DFT results

Pd₆PtAu₅ (space group No. 71) | r²SCAN | density of states at the Fermi level with spin-orbit coupling: 0.94 per eV per atom